Computed values

formula	system	method	remark	result
α-cristobalite SiO2(101) surface with 2.4 OSi(CH3)3 and 2.4 OH groups per nm²	surface Si atom (bonded to 4 O; 4.9 Å below the surface's top heavy atom; one of 4 alike)	HSE06 ΔSCF on r2SCAN+rVV10 geometries	its lab check passed, but had no case like this; one of several forms of this termination	core-level Si 2p3/2 binding energy (from the vacuum level, calibrated to one measured line) 107.89 eV; core-level Si 2p3/2 binding-energy shift (relative to the substrate's own line) 0.02 eV
hydroxylated bixbyite Y2O3(111) substrate with 3.1 × 10¹⁴ bridging OH groups/cm²	Si atom (in C3H9Si; bonded to 3 C, and to O of the surface) of the adsorbed product of the step O-H* + SiMe3(NMe2) → O-SiMe3* + HNMe2, coverage = 0.52/nm2	PBEsol ΔSCF on r2SCAN+rVV10 geometries	its lab check passed, but had no case like this; the product may have lower forms	core-level Si 2p3/2 binding energy (from the vacuum level of the adsorbate-free surface, calibrated to one measured line) 104.86 eV